According to r2SCAN meta-GGA, B replacing O in monoclinic ZrO₂ [P2₁/c, No. 14] (4e site, 3 Zr + 1 O neighbors, mean distance 2.21 Å) has a distance from the B atom to its nearest neighbour, O (charge +5) of 1.38 Å, a displacement of the B atom from the lattice site (charge +5) of 2.47 Å, a distance from the B atom to its nearest neighbour, O (charge 0) of 1.47 Å, a displacement of the B atom from the lattice site (charge 0) of 1.19 Å, a distance from the B atom to its nearest neighbour, O (charge -1) of 1.51 Å and a displacement of the B atom from the lattice site (charge -1) of 1.20 Å. At the DD-RSH-CAM level, B replacing O in alpha-quartz SiO₂ (remark: this charge state isn't settled) shows a distance from the B atom to its nearest neighbour, O (charge +3) of 1.45 Å, a displacement of the B atom from the lattice site (charge +3) of 3.25 Å, a distance from the B atom to its nearest neighbour, O (charge +1) of 1.35 Å, a displacement of the B atom from the lattice site (charge +1) of 0.67 Å, a distance from the B atom to its nearest neighbour, Si (charge 0) of 1.92 Å and a displacement of the B atom from the lattice site (charge 0) of 0.35 Å. According to DD-RSH-CAM, B replacing O in alpha-Al₂O₃ has a distance from the B atom to its nearest neighbour, O (charge +1) of 1.59 Å, a displacement of the B atom from the lattice site (charge +1) of 1.04 Å, a distance from the B atom to its nearest neighbour, Al (charge 0) of 1.99 Å, a displacement of the B atom from the lattice site (charge 0) of 0.18 Å, a distance from the B atom to its nearest neighbour, Al (charge -1) of 1.96 Å and a displacement of the B atom from the lattice site (charge -1) of 0.08 Å. According to DD-RSH-CAM, B replacing O in Y₃Al₅O₁₂ garnet (remark: this charge state isn't settled) has a distance from the B atom to its nearest neighbour, O (charge +5) of 1.44 Å, a displacement of the B atom from the lattice site (charge +5) of 2.43 Å, a distance from the B atom to its nearest neighbour, O (charge +3) of 1.46 Å, a displacement of the B atom from the lattice site (charge +3) of 1.59 Å, a distance from the B atom to its nearest neighbour, O (charge +2) of 1.50 Å and a displacement of the B atom from the lattice site (charge +2) of 1.28 Å. According to DD-RSH-CAM, B replacing Al in MgAl₂O₄ spinel (remark: this charge state isn't settled) has a distance from the B atom to its nearest neighbour, O (charge +4) of 1.43 Å, a displacement of the B atom from the lattice site (charge +4) of 0.77 Å, a distance from the B atom to its nearest neighbour, O (charge +3) of 1.47 Å, a displacement of the B atom from the lattice site (charge +3) of 0.63 Å, a distance from the B atom to its nearest neighbour, O (charge +1) of 1.38 Å and a displacement of the B atom from the lattice site (charge +1) of 0.94 Å. According to HSE06 hybrid DFT, a B interstitial in polar orthorhombic HfO₂ [Pca2₁, No. 29] has a distance from the B atom to its nearest neighbour, O (charge +3) of 1.44 Å, a distance from the B atom to its nearest neighbour, O (charge +1) of 1.44 Å and a distance from the B atom to its nearest neighbour, O (charge -1) of 1.49 Å. At the r2SCAN meta-GGA level, B replacing Zr in orthorhombic hafnium zirconium oxide (HfZrO₄) [Cmmm, No. 65] shows a distance from the B atom to its nearest neighbour, O (charge +3) of 1.41 Å, a displacement of the B atom from the lattice site (charge +3) of 1.11 Å, a distance from the B atom to its nearest neighbour, O (charge 0) of 1.40 Å and a displacement of the B atom from the lattice site (charge 0) of 1.21 Å. According to DD-RSH-CAM, B on W's site in WO3 [P21/c] (remark: this charge state isn't settled) has a distance from the B atom to its nearest neighbour, O (charge +3) of 1.35 Å, a displacement of the B atom from the lattice site (charge +3) of 1.50 Å, a distance from the B atom to its nearest neighbour, O (charge +2) of 1.35 Å, a displacement of the B atom from the lattice site (charge +2) of 1.44 Å, a distance from the B atom to its nearest neighbour, O (charge 0) of 1.39 Å and a displacement of the B atom from the lattice site (charge 0) of 1.05 Å. According to HSE06 hybrid DFT, B replacing Ti in cubic SrTiO₃ [Pm3̄m, No. 221] has a distance from the B atom to its nearest neighbour, O (charge +3) of 1.42 Å, a displacement of the B atom from the lattice site (charge +3) of 0.93 Å, a distance from the B atom to its nearest neighbour, O (charge -1) of 1.38 Å and a displacement of the B atom from the lattice site (charge -1) of 1.03 Å. At the DD-RSH-CAM level, B replacing O in rhombohedral BaTiO₃ shows a distance from the B atom to its nearest neighbour, O (charge +5) of 1.37 Å, a displacement of the B atom from the lattice site (charge +5) of 2.41 Å, a distance from the B atom to its nearest neighbour, O (charge +4) of 1.36 Å, a displacement of the B atom from the lattice site (charge +4) of 2.47 Å, a distance from the B atom to its nearest neighbour, Ti (charge -2) of 2.06 Å and a displacement of the B atom from the lattice site (charge -2) of 0.05 Å. According to HSE06 hybrid DFT, B replacing Li in LiNbO3-type LiTaO₃ has a distance from the B atom to its nearest neighbour, O (charge +2) of 1.41 Å, a displacement of the B atom from the lattice site (charge +2) of 0.62 Å, a distance from the B atom to its nearest neighbour, O (charge 0) of 1.47 Å and a displacement of the B atom from the lattice site (charge 0) of 2.02 Å. According to DD-RSH-CAM, B on Cu's site in Cu2O [Pn-3m] (remark: this charge state isn't settled) has a distance from the B atom to its nearest neighbour, O (charge +1) of 1.39 Å, a displacement of the B atom from the lattice site (charge +1) of 0.65 Å, a distance from the B atom to its nearest neighbour, O (charge 0) of 1.35 Å and a displacement of the B atom from the lattice site (charge 0) of 0.57 Å. At the HSE06 hybrid DFT level, B on O's site in cubic Y2O3 [Ia-3] shows a distance from the B atom to its nearest neighbour, O (charge +2) of 1.40 Å, a displacement of the B atom from the lattice site (charge +2) of 2.33 Å, a distance from the B atom to its nearest neighbour, O (charge 0) of 1.48 Å, a displacement of the B atom from the lattice site (charge 0) of 1.67 Å, a distance from the B atom to its nearest neighbour, O (charge -1) of 1.60 Å and a displacement of the B atom from the lattice site (charge -1) of 1.66 Å. At the DD-RSH-CAM level, B replacing O in rhombohedral YOF (remark: this charge state isn't settled) shows a distance from the B atom to its nearest neighbour, O (charge +5) of 1.35 Å, a displacement of the B atom from the lattice site (charge +5) of 1.05 Å, a distance from the B atom to its nearest neighbour, O (charge +3) of 1.37 Å, a displacement of the B atom from the lattice site (charge +3) of 1.14 Å, a distance from the B atom to its nearest neighbour, O (charge +1) of 1.44 Å and a displacement of the B atom from the lattice site (charge +1) of 0.65 Å.